Simulation summary

DFT-r2SCAN predicts that an O atom (bonded to 1 Ga and 3 Zn; 2.78 Å from the defect) at an O vacancy (charge 0; the missing O was bonded to 2 In and 1 Ga; nearest metals In at 1.5 Å, Ga at 1.7 Å, In at 2.5 Å, Zn at 3.2 Å and In at 3.5 Å) in low-density non-crystalline InGaZnO4 (mass density 5.53 g/cm³) (remark: such values missed their lab check; a learned potential made the glass) has a ¹⁷O quadrupole coupling C_Q (eQV_zz/h) of -2.26 MHz and an EFG asymmetry parameter η of 0.14.
r2SCAN with semicore states gives an O atom (bonded to 3 In and 1 Zn at 1.97 to 2.31 Å) in amorphous In-Ga-Zn-O (In:Ga:Zn = 3:1:2) (defect-free, melt-quenched sample 1) (remark: such values missed their lab check; a learned potential made the glass) a ¹⁷O quadrupole coupling C_Q (eQV_zz/h) of 3.21 MHz.
r2SCAN with semicore states predicts that an O atom (bonded to 3 Ga at 1.83 to 2.08 Å) in amorphous In-Ga-Zn-O (In:Ga:Zn = 1:2:1) (defect-free, melt-quenched sample 2) (remark: such values missed their lab check; a learned potential made the glass) has a ¹⁷O quadrupole coupling C_Q (eQV_zz/h) of 5.54 MHz.
LAK on r2SCAN geometries predicts that an O atom (bonded to 1 In and 3 Zn; 3.97 Å from the defect) at interstitial H (charge -1; as H on metal; nearest metals Zn at 1.5 Å, Zn at 1.9 Å, Zn at 2.3 Å, In at 2.7 Å and Zn at 3.3 Å) in amorphous In-Ga-Zn-O (In:Ga:Zn = 2:1:2) (remark: such values missed their lab check; a learned potential made the glass; usually not the lowest form at this charge; includes a lasting rearrangement of the glass) has a ¹⁷O quadrupole coupling C_Q (eQV_zz/h) of 2.20 MHz.
LAK on r2SCAN geometries gives an O atom (bonded to 2 In, 1 Ga and 1 Zn; 2.59 Å from the defect) at interstitial H (charge +1; as a hydroxyl; nearest metals Zn at 2.4 Å, Zn at 2.4 Å, Zn at 2.5 Å, Zn at 2.7 Å and Zn at 2.8 Å) in amorphous In-Ga-Zn oxide (In:Ga:Zn = 1:1:4) (remark: such values missed their lab check; a learned potential made the glass) a ¹⁷O quadrupole coupling C_Q (eQV_zz/h) of -2.22 MHz.
DFT-r2SCAN gives an O atom (bonded to 3 In and 1 Zn; 2.90 Å from the defect) at interstitial H (charge -1; as H on metal; nearest metals In at 1.9 Å, In at 1.9 Å, In at 3.0 Å, In at 3.1 Å and In at 3.4 Å) in amorphous indium-zinc oxide (2:1 In:Zn) (remark: such values missed their lab check; a learned potential made the glass; the structure isn't a minimum in HSE06; usually not the lowest form at this charge) a ¹⁷O quadrupole coupling C_Q (eQV_zz/h) of -0.99 MHz and an EFG asymmetry parameter η of 0.64.
DFT-r2SCAN gives an O atom (bonded to 1 In, 1 Ga and 1 Zn; 3.31 Å from the defect) at an O vacancy (charge 0; the missing O was bonded to 3 In and 1 Ga; nearest metals Ga at 1.7 Å, In at 2.2 Å, In at 2.5 Å, In at 2.6 Å and Zn at 3.1 Å) in amorphous In-Ga-Zn oxide (In:Ga:Zn = 1:3:2) (remark: such values missed their lab check; a learned potential made the glass) a ¹⁷O quadrupole coupling C_Q (eQV_zz/h) of 5.71 MHz and an EFG asymmetry parameter η of 0.46.
r2SCAN with semicore states gives an O atom (bonded to 1 Ga and 3 Zn at 1.84 to 2.07 Å) in amorphous In-Ga-Zn-O (In:Ga:Zn = 1:1:2) (defect-free, melt-quenched sample 3) (remark: such values missed their lab check; a learned potential made the glass; the sign means little, as η is near 1) a ¹⁷O quadrupole coupling C_Q (eQV_zz/h) of 1.89 MHz.
HSE06 on r2SCAN geometries predicts that an O atom (bonded to 3 In; 2.73 Å from the defect) at an O vacancy holding one H (charge -1; as H on metal; the missing O was bonded to 2 In and 2 Zn; nearest metals Ga at 1.6 Å, In at 1.6 Å, Zn at 2.1 Å, Ga at 3.2 Å and Zn at 3.4 Å) in amorphous In-Ga-Zn oxide (In:Ga:Zn = 3:1:1) (remark: such values missed their lab check; a learned potential made the glass; it may ionize in a larger cell; metals trap two of the electrons, and in HSE06 such forms are almost never as stable as charge +1) has a ¹⁷O quadrupole coupling C_Q (eQV_zz/h) of 6.32 MHz.
HSE06 on r2SCAN geometries gives an O atom (bonded to 4 In; 2.58 Å from the defect) at an O vacancy holding two H (charge 0; as two H on metals; the missing O was bonded to 4 In; nearest metals In at 2.0 Å, In at 2.2 Å, In at 2.3 Å, In at 2.6 Å and In at 3.7 Å) in amorphous In2O3 (remark: such values missed their lab check; a learned potential made the glass) a ¹⁷O quadrupole coupling C_Q (eQV_zz/h) of -1.32 MHz.
DFT-r2SCAN predicts that an O atom (bonded to 1 In and 3 Zn; 3.91 Å from the defect) at an O vacancy (charge +2; the missing O was bonded to 1 In and 3 Zn; nearest metals Zn at 2.0 Å, Zn at 2.3 Å, In at 2.6 Å, Zn at 2.7 Å and Zn at 3.3 Å) in amorphous indium-zinc oxide (1:3 In:Zn) (remark: such values missed their lab check; a learned potential made the glass) has a ¹⁷O quadrupole coupling C_Q (eQV_zz/h) of 0.83 MHz and an EFG asymmetry parameter η of 0.70.